Calculated properties

Ag2Co2Cu3 (space group C2/m) was studied in DFT (r2SCAN) (remark: doubtful: it includes the strain energy of another functional's geometry), where its E_f equals 0.24 eV/atom.

Within HISS+SOC, CdMgTe3Zn(010) (space group Cm) (6.7 Å thick film) is found to have a calculated energy gap of 2.75 eV.

Within DFT (r2SCAN), Rh8Ti (space group I4/mmm) is found to have an E_f of -0.28 eV/atom.

An Au atom occupying a Zr lattice site (AuZr) in pyrochlore-type La2O7Zr2 (substitution level 1/8) was studied in hybrid DFT (HSE06) (remark: doubtful), where its calculated largest eigenvalue gap in the neighborhood of the Fermi level equals 1.677 eV.

MgB2F8 (space group C2/m) was studied in r2SCAN+D4, where its calculated largest eigenvalue gap in the neighborhood of the Fermi level equals 9.304 eV and its calculated ε(lowest unoccupied) − ε(highest occupied) equals 9.304 eV.

A neutral Ni-on-Mn antisite in MnNi2Zn (space group Fm-3m) (32-atom cell) was studied in SOGGA, where its density of states within about 0.4 eV of the Fermi energy equals 0.635 states/eV per atom, its spin polarisation near the Fermi level equals -22.06 %, its net spin magnetic moment per cell equals 31.46 Bohr magnetons and its largest local magnetic moment (spin contribution) equals 3.371 Bohr magnetons.

A Fe atom occupying a Co lattice site (FeCo) in Al3CoPd2 (space group P4/mmm) (substitution level 1/4) was studied in DFT (PBEsol), where its density of states within about 0.4 eV of the Fermi energy equals 0.405 states/eV per atom, its spin polarisation near the Fermi level equals 2.94 %, its net spin magnetic moment per cell equals 0.647 Bohr magnetons and its largest local magnetic moment (spin contribution) equals 0.428 Bohr magnetons.

Within SCAN+rVV10, a Pb atom occupying an In lattice site (PbIn) (site 4 of 4) in ordered In0.5Ga0.5As0.875Sb0.125 (space group Pm) (substitution level 1/8) (remark: doubtful: it includes the strain energy of another functional's geometry) is found to have a substitution energy E_sub of 1.31 eV.

A neutral native S interstitial (S_i) in FLaS (space group P6_3/mmc) (24-site supercell, all Δμ = 0 relative to the elemental phases) was studied in DFT (PBEsol), where its defect formation enthalpy ΔHf equals 1.88 eV.

Within HSE12s, the (110) surface of CoPtCuAl5 (space group P4mm) (8.0 Å film) is found to have a density of states within about 0.2 eV of the Fermi energy of 0.275 states/eV per atom, a spin polarisation near the Fermi level of -10.59 % and a largest local magnetic moment (spin contribution) of 1.856 Bohr magnetons.

Within PET-OMAD-S (machine-learned potential), Cs substituting for Sr in SrAgP (space group P63/mmc) (1 in 18) is found to have a substitution energy E_sub of 2.44 eV.

Within DFT (LDA), the (100) surface of Sc2Zn (space group I4/mmm) (6.5 Å film) is found to have a density of states within about 0.2 eV of the Fermi energy of 1.342 states/eV per atom.